1. one Na atom on free-standing monolayer 1H-MoS2 with O in place of one S of the upper face, at the transition state for passing through: r2SCAN+rVV10 shortest Na–S interatomic distance 2.42 angstrom, sheet distortion energy (E_dist) 6.92 eV